SiGe$_2$N$_4$ (#11)
functional: DFT (PBE)
calculated VBM–CBM gap: 2.63 eV